* the reaction 3 Mo((CH3)3CN)2(N(CH3)2)2(g) + SiHCl3(g) → Mo3Si(s) + 6 CH3C(CH2)CH3(g) + 6 CH3NCH2(g) + 5 H2(g) + 3 N2(g) + 3 HCl(g): ωB97M(2) with measured sublimation enthalpies and rev-vdW-DF2's formation energy of the solid (remark: the same calculation in ωB97M-V missed its lab check) Δ_rH(298 K) 8.76 eV
* a-In–Ga–Zn–O with cation ratio In:Ga:Zn = 10:1:1, O atom (bonded to 3 In and 1 Zn; 3.13 Å from the defect) at an O vacancy holding one H (charge +1; as H on metal; the missing O was bonded to 2 In and 1 Ga; nearest metals Ga at 2.0 Å, In at 2.3 Å, In at 2.7 Å, Zn at 3.7 Å and Ga at 3.8 Å): LAK on r2SCAN geometries (remark: such values missed their lab check; a learned potential made the glass; the sign means little, as η is near 1) ¹⁷O quadrupolar coupling constant C_Q 2.62 MHz
* gaseous MoCl3(NH2), name: amidotrichloromolybdenum: G0W0@ωB97X-D3(BJ)//ωB97X-D3(BJ) (remark: not checked against measurements) binding energy of the occupied level numbered 7 from the HOMO, degenerate sets counted once 12.3 eV, binding energy of the occupied level numbered 8 from the HOMO, degenerate sets counted once 12.4 eV, binding energy of the occupied level numbered 9 from the HOMO, degenerate sets counted once 12.6 eV, binding energy of the occupied level numbered 10 from the HOMO, degenerate sets counted once 13.0 eV, binding energy of the occupied level numbered 11 from the HOMO, degenerate sets counted once 13.4 eV, binding energy of the occupied level numbered 12 from the HOMO, degenerate sets counted once 13.5 eV
* wurtzite gallium nitride, complex formed by a native N interstitial and Fe substituting for Ga, charge 0, spin 2, about Cs symmetry, nucleus: Ga with 4 N at 1.92 to 1.93 Å, 3.34 Å from the atom with the most spin, mean of 2 alike: r2SCAN on HSE06 geometries (remark: the isotropic part lacks core polarization; in a test radical the isotropic part was over 25% off the all-electron value) isotropic hf interaction constant a of ⁶⁹Ga 14.7 MHz, anisotropic part (A∥ − a_iso)/2 of the ⁶⁹Ga hyperfine interaction 1.55 MHz
* perovskite SrTiO3/BaZrO3 (111) superlattice, period: 1 + 1 cation planes, stress: zero, space group: I-4: DD-PBE0 on r2SCAN+rVV10 geometries (remark: not checked against measurements; its symmetry isn't settled) calculated band gap 4.16 eV
* OH on AlN(0001) carrying F at a 3:4 ratio to the top Al atoms, undissociated, 1.00 molecules/nm²: ωB97M-V//r2SCAN+rVV10 (remark: not checked against measurements; the slab has an unscreened polarization field; a bond of the surface opens) ΔE_ads (negative means binding) -2.33 eV
* monoclinic zirconia, complex formed by F substituting for O and F substituting for O, charge +1, spin 1/2, on the O site with 3 Zr at a mean 2.09 Å and the O site with 3 Zr at a mean 2.09 Å, about C1 symmetry, nucleus: Zr with 7 O at 2.05 to 2.25 Å, 3.34 Å from the atom with the most spin: r2SCAN on HSE06 geometries site spin magnetisation (Voronoi-cell integration) 0.037 electrons
* HfO2 (polar orthorhombic Pca2₁) doped with Sc on 6.25% of the cation sublattice and charge-balanced by vacancies on 1.56% of O sites, (001) film, +2% biaxial strain, Hf30Sc2O63 SQS cell, homogeneous polarization switching via the tetragonal phase: r2SCAN+rVV10 (remark: not checked against measurements; the tetragonal structure is no minimum here, so the path may pass by others) polarisation switching barrier 57.3 meV per formula unit, relative energy of the reversed state (initial state = 0, dopants not redistributed) 6.0 meV per formula unit, P_s along c (ΔP/2) 43.4 μC cm⁻²